We ran LAK on r2SCAN geometries on a Ga atom (bonded to 4 O and 1 H; to 4 O without the defect; 1.51 Å from the defect) at an O vacancy holding one H (charge -1; as H on metal; the missing O was bonded to 3 Ga; nearest metals Ga at 1.5 Å, Ga at 2.0 Å, Zn at 2.7 Å, Ga at 2.8 Å and Zn at 3.4 Å) in amorphous gallium-zinc oxide (2:1 Ga:Zn) (remark: such values missed their lab check; a learned potential made the glass; metals trap two of the electrons) and found that its quadrupole coupling C_Q of ⁷¹Ga is 7.4 MHz. When hafnium-site yttrium neighboring hafnium-site tantalum in HfO$_2$ [Pca2$_1$, orthorhombic] (charge +1, spin 1/2, about C1 symmetry, nucleus: Ta with 7 O at 1.92 to 2.25 Å, part of the defect, 4.84 Å from the atom with the most spin) is calculated with DD-PBE0 on HSE06 geometries (remark: transition-metal guests' couplings missed their lab check; the electron may be partly the host's own; the isotropic part lacks core polarization), the axial ¹⁸¹Ta hyperfine coupling b (A∥ = a + 2b) is 0.17 MHz. When zirconium-site yttrium neighboring hafnium-site gallium in ordered Hf$_{0.5}$Zr$_{0.5}$O$_2$ [Pc, monoclinic] (defect with net charge 0 in the polar orthorhombic polymorph, (001) planes occupied alternately by hafnium and zirconium) is calculated with r2SCAN, the Bader charge of O (one atom 3.1 Å from the defect's centre) is -1.30 e, the Bader charge of O (one atom 3.2 Å from the defect's centre) is -1.31 e, the Bader charge of O (one atom 3.4 Å from the defect's centre) is -1.34 e, the Bader charge of O (mean over 2 atoms 3.6 Å from the defect's centre) is -1.33 e, the Bader charge of O (one atom 4.0 Å from the defect's centre) is -1.35 e and the Bader charge of Zr (one atom 4.6 Å from the defect's centre) is 2.68 e. When H at an interstitial site in amorphous In-Ga-Zn oxide (In:Ga:Zn = 2:1:2 at. ratio) (avg. over sites) is calculated with HSE06 (relaxed in HSE06) + transition-state theory with r2SCAN prefactors (remark: a learned potential made the glass; not checked against measurements), the log10 of the lowest-barrier hop's rate per second (charge +1, the proton moves to another O, at 100 °C) is 3.7. When the reaction O-H* + (O)2SiH(NMe2)* → (O)3SiH* + HNMe2 (later ligand exchange; following O-H* + SiH(NMe2)3 → O-SiH(NMe2)2* + HNMe2 and then O-H* + O-SiH(NMe2)2* → (O)2SiH(NMe2)* + HNMe2; the grafted Si is bonded to two O of the surface) on hydroxylated α-Al$_2$O$_3$(0001) surface with 15.3 nm⁻² of bridging OH (1.37 nm² surface cell) is calculated with HSE06-D3(BJ)//r2SCAN+rVV10 (remark: not checked against measurements), the reaction energy (to the separated products) is 0.50 eV. We ran HSE06 on an O atom (bonded to 3 Al at 1.79 to 1.85 Å; 2.6 Å from the defect's centre; 3.0 Å into the amorphous Al2O3 from the interface) at an O vacancy (charge +2; 2.1 Å into the amorphous Al2O3 from the interface) in a stack of amorphous Al2O3 on amorphous In3GaZn2O8 (remark: one small model of the interface; includes a wider rearrangement of the stack; atoms move off their sites) and found that its intrinsic-atomic-orbital (IAO) charge of O (ground state) is -0.89 e. When interstitial Ga near the interface of amorphous Al2O3 on amorphous InGaZn4O7 (4.7 Å into the amorphous Al2O3 from interface 1, bonded to 5 O at charge +3, bonded to 1 Al + 2 O at charge +1) is calculated with HSE06 (remark: one site in one model; one charge is only metastable; not converged with the cell's size; this method missed its lab check), the transition level above valence band of amorphous Al2O3 (+3/+1) is 2.98 eV and the transition level below conduction band of amorphous Al2O3 (+3/+1) is 2.46 eV. When the reaction Ru(tmm)(CO)3* → Ru(CH2C(CH)CH2)(CO)3* + H* on Al-terminated RuAl(100) precovered with 5.0 C2H5 per nm² (1.61 nm² cell, tmm: trimethylenemethane) is calculated with r2SCAN+rVV10//rev-vdW-DF2 (remark: the same calculation in rev-vdW-DF2 missed its lab check on clean surfaces' barriers), the activation barrier from the adsorbed reactant is 2.49 eV and the energy of the transition state relative to the gas-phase reactant is 2.07 eV. We ran r2SCAN+rVV10 on Ta(110) with adsorbed Mo(CO)₆ and no other surface species or termination layer (undissociated, 0.81 molecules/nm²) and found that its shortest bond from adsorbate Mo to surface Ta is 2.76 Å, its shortest bond from adsorbate C to surface Ta is 2.10 Å, its shortest bond from adsorbate O to surface Ta is 2.23 Å, its largest change in Mo-C bond length on adsorption is 0.279 Å and its largest change in C-O bond length on adsorption is 0.252 Å. When COH surface species on a Ni$_2$Al$_3$(10$\bar{1}$1) slab with aluminum termination is calculated with rev-vdW-DF2, the net Bader charge on the adsorbate is -2.26 e, the work function change on adsorption (one adsorbate per 1.21 nm²) is 0.03 eV and the highest harmonic wavenumber of the adsorbate is 3608 cm-1. When the decomposition CH$_3$OH* → CH$_3$* + OH* at 1.2 PhEt nm⁻² precoverage on Mo(321) (1.67 nm² cell, PhEt: ethylbenzene) is calculated with rev-vdW-DF2 (remark: this method missed its lab check on clean surfaces' barriers; any barrier to entering the layer is left out), the energy of the transition state relative to the gas-phase reactant is -0.14 eV. We ran DD-PBE0 on HSE06 geometries on the silver interstitial in beta-Si$_3$N$_4$ (q = -2, S = 1/2, approximate Cs symmetry) (remark: this charge is never the stable one) and found that its net spin on all the Ag atoms is 0.15 electrons, its net spin on all the N atoms is 0.35 electrons and its net spin on all the Si atoms is 0.49 electrons. When a vacancy on the oxygen sublattice neighboring zirconium-site calcium in baddeleyite (ZrO$_2$) (charge 0, on the O site with 3 Zr at 2.05 to 2.16 Å, atom: Ca with 6 O at 2.20 to 2.34 Å, part of the defect) is calculated with r2SCAN ΔSCF (remark: such values missed their lab check, which had only other elements), the core-level Ca 2p binding-energy shift (relative to Ca on Zr's site at charge -2) is 0.90 eV, the initial-state part of the Ca 2p shift (relative to Ca on Zr's site at charge -2) is 0.95 eV and the final-state (screening) part of the Ca 2p shift (relative to Ca on Zr's site at charge -2) is -0.05 eV. We ran HSE06 ΔSCF on r2SCAN+rVV10 geometries on an O atom (in C4H10AlO; bonded to C and Al) of the adsorbed product of the step O-H* + AlMe2(OiPr) → O-AlMe(OiPr)* + CH4 on OH- and H-passivated Ge(100)-2×1 (one of each per dimer, OH lining one side of the row and H the other) (adsorption density 0.78 nm⁻²) (remark: not checked against measurements; the product may have lower forms) and found that its core-level O 1s binding-energy shift (relative to O bonded to C and Al in gaseous AlMe2(OiPr)) is -1.73 eV. When magnesium-site rhenium in ordered Mg$_{0.5}$Zn$_{0.5}$Se [P$\bar{4}$m2, tetragonal] (ordered phase of the alloy) is calculated with r2SCAN+rVV10, the distance from the Re atom to its nearest neighbour, Se (charge +3) is 2.36 Å, the displacement of the Re atom from the lattice site (charge +3) is 0.01 Å, the distance from the Re atom to its nearest neighbour, Se (charge +2) is 2.39 Å, the displacement of the Re atom from the lattice site (charge +2) is 0.01 Å, the distance from the Re atom to its nearest neighbour, Se (charge +1) is 2.42 Å and the displacement of the Re atom from the lattice site (charge +1) is 0.01 Å. We ran r2SCAN ΔSCF on Au on Ti's site in rutile TiO2 [P42/mnm] (charge +1, atom: Au with 6 O at 1.98 to 2.00 Å, part of the defect) (remark: such values missed their lab check, which had only other elements; the frozen core may make Au's shifts too large) and found that its initial-state part of the Au 4f shift (relative to Au on Ti's site at charge -3) is 5.88 eV. When F_i at the 30° C-core Shockley partial in the basal plane of SiC [P6$_3$mc, hexagonal] (4H polytype, Burgers vector 1/3⟨1-100⟩, line along ⟨11-20⟩, glide plane (0001), core structure: glide set, with its core atoms paired along the line, one defect per 12.3 Å of line) is calculated with r2SCAN (remark: this method missed its lab check in Si), the binding energy to the dislocation (positive if they attract, Fermi level 0.44 eV above the valence band) is 3.54 eV and the binding energy to the dislocation (positive if they attract, Fermi level 1.85 eV above the valence band) is 3.63 eV. We ran TASK on r2SCAN+rVV10 geometries on a wurtzite-type Al$_{0.67}$Sc$_{0.33}$N(0001) capacitor with Ti-terminated TiN(111) electrodes at zero bias (N = 8 cation planes, zigzag-chain ordered alloy, rock-salt TiN electrodes strained to the film, abrupt, single domain, Pt monolayer in place of the first-plane electrode metal at the top interface, polarization pointing toward the bottom interface) (remark: not checked against measurements; the electrode is strained by up to 5.6%; an electrode reconstructed) and found that its out-of-plane electric field in the film (negative if it opposes the polarization) is -0.1 MV/cm. When Y/W co-doped tetragonal Hf$_{0.5}$Zr$_{0.5}$O$_2$ (P42/nmc) with 12.5% Y and 6.25% W on the cation sites (σ = 0, single SQS configuration, Hf$_{13}$Zr$_{13}$Y$_4$W$_2$O$_{64}$) is calculated with HSE06 on r2SCAN+rVV10 geometries (remark: the same calculation in r2SCAN+rVV10 missed its lab check; the tetragonal cell is distorted, and is tetragonal only on average), the energy relative to the polar Pca21 phase is -14.9 meV per formula unit. When thermal ALD of ZrSi$_2$ from the precursor ZrBr$_4$ and the co-reactant SiH$_3$N(CH$_3$)$_2$ on Si-terminated ZrSi$_2$(021) (axes c < a < b) (doses: 10 Pa for 2 s then 100 Pa for 10 s, with 5 s purges) is calculated with a mean-field microkinetic model on optB88-vdW//rev-vdW-DF2 (worse than guessing on published processes) (remark: this model missed its lab check; some by-products' volatility is assumed; saturation is unsure, as dense layers rebuild the surface; no growth of ZrSi2, with solid Si3N4 favoured; that may be false, as this functional puts deposition too far uphill), the net Si growth per cycle (100 °C) is 0.00 atoms/nm² and the net Zr growth per cycle (100 °C) is 0.00 atoms/nm². When the reaction CC(O)CC(CF2)O* → CCCC(CF2)O* + O* on Al/Cu-terminated η2-CuAl(001) (axes b < c < a) is calculated with optB88-vdW//rev-vdW-DF2 (remark: the same calculation in rev-vdW-DF2 missed its lab check; the surface itself rearranges), the activation barrier from the adsorbed reactant is 0.97 eV. We ran r2SCAN on an In atom (bonded to 6 O; to 5 O without the defect; 3.05 Å from the defect) at an O vacancy with one H 3.4 Å away (charge -1; as H on metal; the missing O was bonded to 3 In and 1 Zn; the metals nearest to the vacant site are In at 1.7 Å, Zn at 2.0 Å, Zn at 2.2 Å, Zn at 2.7 Å and Zn at 3.0 Å) in amorphous indium-zinc oxide (1:3 In:Zn) (remark: such values missed their lab check, which had only other elements; a learned potential made the glass; it may ionize in a larger cell; metals trap two of the electrons, and in HSE06 such forms are almost never as stable as charge +1) and found that its quadrupole coupling C_Q of ¹¹⁵In is 271 MHz and its field-gradient asymmetry η is 0.55. When the aqueous cleavage of the Al-P bond of AlCl2(H2O)-PH2 (a cluster model of AlP) by HCl (3 further explicit waters, etchant at 1 mol/L, its parts already together, a path on which the metal first binds the new group) is calculated with r2SCAN-D4/SMD//B3LYP-D4 (remark: this method missed its lab check; includes the metal's uptake of water; the metal may hold too few waters), the Gibbs energy of the reactant complex relative to the separated reactants (25 °C) is 0.7 kJ/mol, the Gibbs energy of the first transition state relative to the separated reactants (H transfer, 25 °C) is 4.7 kJ/mol, the Gibbs energy of the first intermediate relative to the separated reactants (with the bond whole and no new group other than water on the metal, 25 °C) is -94.4 kJ/mol, the Gibbs energy of the second transition state relative to the separated reactants (Al-Cl forms, 25 °C) is -40.8 kJ/mol, the Gibbs energy of the second intermediate relative to the separated reactants (with the bond whole and a new group other than water on the metal, 25 °C) is -68.6 kJ/mol and the Gibbs energy of the third transition state relative to the separated reactants (Al-P breaks, 25 °C) is -64.7 kJ/mol. When the band of the Si-O stretch of O bonded to Hf and Si (mixed with the C-C stretch of CH3 bonded to C; one mode per cell) at the reacting site after the step O-H* + Hf(NEt2)4 → O-Hf(NEt2)3* + HNEt2 on hydroxylated (101) face of α-cristobalite SiO$_2$ with 4.9 OH nm⁻² present as single silanols (1.6 nm² supercell) is calculated with PBEsol (remark: not checked against measurements; the product may have lower forms), the infrared intensity (per cell, field normal to the surface) is 180 km/mol. When cadmium-site ruthenium in zinc-blende CdTe [F$\bar{4}$3m, cubic] (total magnetic moment 3 μB for q = +1 and 4 μB for q = 0, metastable configuration at q = +1) is calculated with r2SCAN + one-dimensional multiphonon theory with HSE06 coupling (remark: a lower electronic state was found; from an extrapolated curve; near or past the s-wave limit, so it only shows fast capture; such values missed their lab check badly, and real capture can be far faster), the direct multiphonon capture cross-section at 300 K (hole capture at charge 0) is 8.3e-14 cm². We ran G0W0@ωB97X-D3(BJ)//ωB97X-D3(BJ) on gaseous YEtCl2 (name: dichloro(ethyl)yttrium) (remark: not checked against measurements) and found that its binding energy of occupied level 13 (counted from the highest, with levels of like energy grouped) is 33.1 eV. We ran r2SCAN on the defect pair of ruthenium and off-center oxygen, each replacing one iridium atom, in Ir [Fm$\bar{3}$m, cubic] (cell with 108 lattice sites, actual separation 4.56 Å, nominal site separation 3.85 Å, no bridging host atom, O 3-fold coordinated to Ir) and found that its shortest O-Ir distance is 2.00 Å and its displacement of O off the lattice site is 1.11 Å. We ran HSE06 on H interstitial adjacent to the In-terminated InAs(001)/HfO$_2$ interface (6.2 Å into the InAs from interface 1, the upper cation-terminated (001) face of InAs against HfO2, bonded to 1 As at charge +1, bonded to 1 In at charge -1) (remark: one site in one model; its depth differs with its charge) and found that its net spin moment (charge state -1) is 0.00 μB, its length of the H atom's shortest bond, to In (charge state -1) is 1.900 Å and its intrinsic atomic orbital (IAO) charge of the H atom (charge state -1) is -0.24 e. We ran transition-state theory on r2SCAN+rVV10 on a single Fe adatom at a close-packed step on vicinal Cu(100) (remark: this method missed its lab check on barriers; the prefactor is assumed, and may be tenfold off) and found that its rate per path of descending the step by exchange (25 °C) is 6000 s⁻¹, its rate per path of descending the step by exchange (100 °C) is 350000 s⁻¹, its rate per path of descending the step by exchange (250 °C) is 3.7e+07 s⁻¹ and its rate per path of descending the step by exchange (400 °C) is 4.9e+08 s⁻¹. When an O atom (bonded to 2 In and 2 Zn; 3.35 Å from the defect) at an O vacancy (charge +2; the missing O was bonded to 1 In, 1 Ga and 1 Zn; nearest metals Ga at 2.2 Å, In at 2.5 Å, Zn at 2.6 Å, In at 3.1 Å and Ga at 3.5 Å) in non-crystalline In–Ga–Zn oxide with [In]:[Ga]:[Zn] = 3:2:1 is calculated with LAK on r2SCAN geometries (remark: such values missed their lab check; a learned potential made the glass; the sign means little, as η is near 1), the quadrupole coupling C_Q of ¹⁷O is 2.76 MHz. We ran optB86b-vdW on r2SCAN geometries on interstitial silicon diffusion in MoP [P$\bar{6}$m2, hexagonal] (remark: not checked against measurements) and found that its migration barrier (along [001]) is 0.86 eV, its migration barrier (in all three dimensions) is 1.23 eV and its solution energy at the highest saddle (against bulk Si) is 5.61 eV. When polar orthorhombic (Pca21) ZrO2 with La on 12.5% of the cation sites and W on 6.25% of the cation sites (stress-free, one quasi-random Zr26La4W2O64 cell) is calculated with r2SCAN+rVV10 (remark: not checked against measurements), the mean optical permittivity is 5.06.